DFT results

Compound & Case & Theory & Remark & 0 K thermochemical threshold energy [eV] \\
\hline
loss of Cl⁻ from RuClBr3 on gas-phase electron attachment to leave neutral RuBr3 & - & B2GP-PLYP-D3(BJ)//ωB97X-D3(BJ) & not checked against measurements & -0.69 \\
gas-phase dissociative electron attachment e⁻ + Ni(CO)3(OH2) → Ni(CO)2(OH2)⁻ (as loosely held pieces) + CO & - & r²SCAN-D4//ωB97X-D3(BJ) & not checked against measurements; the double hybrid and the other functionals disagree & 0.85 \\
gas-phase dissociative ionization e⁻ + GaMeCl2 → GaMeCl + Cl⁺ + 2 e⁻ & - & ωB97M-V//ωB97X-D3(BJ) & not checked against measurements & 17.36 \\
reaction Mo(CO)2(N2)(g) + e⁻ → Mo(CO)(N2)⁻(g) + CO(g) & - & PBE0-D3(BJ)//ωB97X-D3(BJ) & not checked against measurements; the double hybrid and the other functionals disagree; a ground state's spin is unsure & 1.12 \\
gas-phase ion-pair formation e⁻ + Ga(acac)3 → Ga(acac)2⁺ + acac⁻ + e⁻ & acac: acetylacetonato & PBE0-D3(BJ)//ωB97X-D3(BJ) & not checked against measurements & 5.89 \\
gas-phase dissociative ionization e⁻ + AlMeCl2 → AlCl2 + CH3⁺ + 2 e⁻ & - & B2GP-PLYP-D3(BJ)//ωB97X-D3(BJ) & not checked against measurements & 13.27 \\
gas-phase ion-pair formation e⁻ + Si(NHMe) → Si⁻ + NHMe⁺ (rearranged) + e⁻ & - & r²SCAN-D4//ωB97X-D3(BJ) & not checked against measurements & 8.72 \\
the gas-phase dissociative ionization e⁻ + ZrHF → ZrF⁺ + H + 2 e⁻ & - & ωB97M-V//ωB97X-D3(BJ) & not checked against measurements & 9.71 \\
reaction Ni(CO)(N2)(g) + e⁻ → Ni(CO)⁻(g) + N2(g) & - & r²SCAN-D4//ωB97X-D3(BJ) & not checked against measurements & 0.61 \\
the gas-phase dissociative ionization e⁻ + MoF4(NH2) → MoF3(NH2)⁺ + F + 2 e⁻ & - & r²SCAN-D4//ωB97X-D3(BJ) & not checked against measurements & 12.80 \\
gas-phase DI channel e⁻ + RhF2Cl → 2e⁻ + RhFCl⁺ + F & - & CCSD(T)//ωB97X-D3(BJ) & not checked against measurements; a ground state's spin is unsure & 13.45 \\
the gas-phase dissociative ionization e⁻ + AlMe2(iBu) → AlMe(iBu) + CH3⁺ + 2 e⁻ & - & CCSD(T)//ωB97X-D3(BJ) & not checked against measurements & 13.35 \\
the gas-phase dissociative ionization e⁻ + Ga(vinyl)3 → Ga(vinyl)2⁺ + C2H3 + 2 e⁻ & - & ωB97M-V//ωB97X-D3(BJ) & not checked against measurements & 9.64 \\
gas-phase dissociative ionization e⁻ + ZnEt2(NCMe) → ZnEt2⁺ + MeCN + 2 e⁻ & NCMe: acetonitrile & r²SCAN-D4//ωB97X-D3(BJ) & not checked against measurements & 8.03 \\
loss of Cl⁻ from GeCl2(OH) on gas-phase electron attachment to leave neutral GeCl(OH) & - & B2GP-PLYP-D3(BJ)//ωB97X-D3(BJ) & not checked against measurements & -1.72 \\
gas-phase ion-pair formation e⁻ + TeMe(NHMe) → TeMe⁻ + NHMe⁺ (rearranged) + e⁻ & - & ωB97M-V//ωB97X-D3(BJ) & not checked against measurements & 6.22 \\